Q: What does r²SCAN on r²SCAN+rVV10 geometries give for a surface Ge atom (bonded to 3 Ge, and to I of the adsorbate; 0.6 Å below the adsorbate-free surface's top heavy atom; one of 3 alike) beside intact adsorbed HfI4 on bare Ge(100), with buckled dimers (p(2×2)) (coverage 0.78 per nm²)?
A: The ground-state QTAIM charge of Ge is 0.12 e, the Bader atomic charge q(Ge) in the core-hole final state, hole charge counted is -0.16 e and the range of initial-state Ge 3d5/2 core-level shifts among like atoms (max − min) is 0.22 eV.